{"formula": "a-InGaZnO (In:Ga:Zn = 10:1:1)", "case": "O atom (bonded to 3 In; 3.14 Å from the defect) at an O vacancy (charge +2; the missing O was bonded to 3 In and 1 Zn; nearest metals Zn at 2.3 Å, In at 2.3 Å, In at 2.4 Å, In at 2.7 Å and Zn at 3.1 Å)", "xc": "LAK on r2SCAN geometries", "remark": "such values missed their lab check; a learned potential made the glass", "nuclear quadrupole coupling constant C_Q of ¹⁷O [MHz]": 5.67}
{"formula": "Hf3AlN", "sg": "Cmcm", "case": "r2SCAN-relaxed structure, a < c < b", "xc": "PBEsol + Boltzmann transport with a constant relaxation time", "remark": "the same calculation in r2SCAN missed its lab check on Hall coefficients for a constant mean free path; so anisotropic that a polycrystal's value can lie far from the mean", "weak-field ordinary Hall coefficient at 295 K with the magnetic field along the a axis [×10⁻¹⁰ m³/C]": 11.2, "ordinary RH (B ∥ b, B → 0, 295 K) [×10⁻¹⁰ m³/C]": 0.692, "weak-field ordinary Hall constant at 295 K for a c-axis field (positive if hole-like) [×10⁻¹⁰ m³/C]": -3.00, "directional mean of the ordinary Hall coefficient for ωcτ ≪ 1 at 295 K (RH < 0 for electrons) [×10⁻¹⁰ m³/C]": 2.96}
{"formula": "clean Mo(110) surface", "case": "reaction MoO2Cl2 → MoOCl2* + O* at a full inhibitor layer of methanesulfonic acid (bound by MeSO3H → CH3SO3* + ½ H2; 5.9 per nm²), 1.54 nm² periodic slab model", "xc": "rev-vdW-DF2//r2SCAN+rVV10", "remark": "not checked against measurements; includes a rearrangement of the surface; the inhibitors move aside, over an unknown barrier", "ΔE_rxn (separated reactants → adsorbed products) [eV]": -0.53}
{"formula": "zinc-blende GaP", "sg": "F-43m", "case": "V_Ga, charge -1, spin 1, about C3v symmetry, nucleus: P with 4 Ga at 2.36 to 2.39 Å, 3.91 Å from the atom with the most spin, mean of 6 alike", "xc": "PBEsol on HSE06 geometries", "remark": "the isotropic part lacks core polarization; in a test radical the isotropic part was over 25% off the all-electron value", "A_iso(³¹P) [MHz]": 14.4, "dipolar ³¹P hyperfine coupling T (A∥ = A_iso + 2T) [MHz]": 8.33}
{"formula": "bilayer SnSe2 (antiparallel, AbC AcB stacking)", "case": "layers pressed together at 4 GPa, registry given from bottom to top, anions as capital letters", "xc": "rev-vdW-DF2 with spin-orbit coupling", "remark": "not checked against measurements", "E_VBM − E_vac (top-side vacuum, k at 0.39 of Γ→K) [eV]": -5.872, "layer-resolved VBM weight (layer 1, numbered bottom to top) [%]": 51, "layer-resolved VBM weight (layer 2, numbered bottom to top) [%]": 49, "energy of the conduction band bottom at M with the top-side vacuum level set to zero [eV]": -5.459, "layer 1 contribution to the CBM (layers counted from the bottom) [%]": 31, "layer 2 contribution to the CBM (layers counted from the bottom) [%]": 69}
{"formula": "clean Ru(0001) surface", "case": "reaction RuO4 → RuO3* + O* at a full inhibitor layer of thiophene (bound by thiophene → C4H4S*; 2.5 per nm²), less one molecule per cell,, 1.57 nm² periodic slab model", "xc": "r2SCAN+rVV10", "remark": "an unconfirmed saddle; other bonds change too", "reacting Ru-O distance at the transition state (shorter of two) [Å]": 2.01, "longer of the two Ru-O distances involved in the reaction at the transition state [Å]": 2.35}
{"formula": "TiAlN2", "sg": "I41/amd", "case": "migration of the Mo interstitial, ordered phase of the alloy", "xc": "optB86b-vdW on r2SCAN geometries", "remark": "not checked against measurements; a lower path may be missing", "migration barrier in all three dimensions [eV]": 2.03, "solution energy at the highest saddle point, relative to bulk Mo [eV]": 11.30}
{"formula": "reaction Ir(MeCp)(cod)* → Ir(MeCp)* + cod* on Ir(111)", "case": "cod: 1,5-cyclooctadiene", "xc": "rev-vdW-DF2", "remark": "DFT didn't follow the whole path", "Ir–C distance in the transition state, breaking bond [Å]": 2.31, "abs(ν_imag) at the TS, rigid slab [1/cm]": 167, "net Bader charge on the adsorbate in the activated complex [e]": 0.50, "zero-point energy contribution to the forward activation barrier [eV]": -0.10}
{"formula": "MoOI3 adsorbed on Si-terminated tetragonal MoSi2(112)", "xc": "rev-vdW-DF2", "remark": "some starts fell apart, so it may be short-lived", "ΔE_ZPE upon adsorption [eV]": 0.01, "q_Bader(ads) [e]": -2.07, "adsorption-induced work function change at a coverage of one adsorbate per 1.24 nm² [eV]": 0.16, "upper end of the adsorbate's harmonic vibrational spectrum [1/cm]": 530}
{"formula": "F + Pt system (two neutral atoms in free space)", "case": "vs. Ecm, classical scattering on the repulsive part of V(r), lowest state found", "xc": "scalar-relativistic r2SCAN", "remark": "not checked against measurements", "transport cross section at 100 eV [Å²]": 3.10, "transport cross section at 300 eV [Å²]": 1.92, "transport cross section at 1000 eV [Å²]": 1.02, "transport cross section at 3000 eV [Å²]": 0.503}
{"formula": "CO2* on Al-terminated RuAl(100)", "xc": "detailed balance with unit sticking on rev-vdW-DF2", "remark": "this method missed its lab check on binding energies", "base-10 logarithm of the desorption rate constant in s⁻¹ at 200 °C": -0.8, "base-10 logarithm of the desorption rate constant in s⁻¹ at 300 °C": 2.3, "base-10 logarithm of the desorption rate constant in s⁻¹ at 400 °C": 4.4}
{"formula": "aqueous-phase Si–O bond rupture by OH⁻ in a strained SiO2 model (Si(OH)2-O unit of the Si(OH)2O(SiH2O) ring)", "case": "3 added explicit waters, c(etchant) = 1 mol/L, associative path instead of the lowest path located", "xc": "ωB97M-V/C-PCM//B3LYP-D4", "remark": "this method missed its lab check", "free energy of activation ΔG_act (25 °C, max. rise from reactants or any prior minimum) [kJ mol⁻¹]": 45.3}
{"formula": "Mn + Kr system (two neutral atoms in free space)", "case": "vs. Ecm, classical scattering on the repulsive part of V(r), lowest state found", "xc": "scalar-relativistic MP2", "remark": "not checked against measurements; less sure, as one determinant describes the pair poorly", "transport cross section at 100 eV [Å²]": 3.93, "transport cross section at 300 eV [Å²]": 2.41, "transport cross section at 1000 eV [Å²]": 1.28, "transport cross section at 3000 eV [Å²]": 0.638}
{"formula": "amorphous InGaZnO4 (cooled at 270 K/ps)", "case": "O atom (bonded to 1 In, 1 Ga and 1 Zn; 2.50 Å from the defect) at interstitial H (charge -1; as H on metal; nearest metals Ga at 1.7 Å, In at 2.3 Å, Ga at 2.5 Å, Ga at 2.6 Å and Zn at 3.1 Å)", "xc": "HSE06 on r2SCAN geometries", "remark": "such values missed their lab check; a learned potential made the glass; usually not the lowest form at this charge", "nuclear quadrupole coupling constant C_Q of ¹⁷O [MHz]": 5.80}
{"formula": "a-InGaZnO (In:Ga:Zn = 3:1:2)", "case": "O atom (bonded to 2 In and 2 Zn; 3.18 Å from the defect) at an O vacancy holding one H (charge -1; as H on metal; the missing O was bonded to 3 In and 1 Zn; nearest metals Zn at 1.7 Å, In at 2.1 Å, In at 2.4 Å, In at 2.5 Å and In at 3.5 Å)", "xc": "r²SCAN", "remark": "not checked against measurements; a learned potential made the glass; it may ionize in a larger cell; metals trap two of the electrons, and in HSE06 such forms are almost never as stable as charge +1; without the cell's charged background, about 0.2 eV higher per unit of positive charge; with the core hole its sign may differ", "O 1s binding energy shift without final-state effects, relative to the O average in the defect-free film [eV]": -0.05, "initial-state O 1s core-level binding energy shift relative to the same atom in the defect-free structure [eV]": -0.14}
{"formula": "near-interface H interstitial in Al2O3/Si(001)", "case": "0.2 Å into the Si from interface 2, the lower (001) face of Si against Al2O3, bonded to 1 O at charge +1, bonded to 1 Si at charge -1", "xc": "HISS", "remark": "one site in one model; the same calculation in HSE06 missed its lab check", "ε(+1/-1) − E_VBM, Si [eV]": 0.84}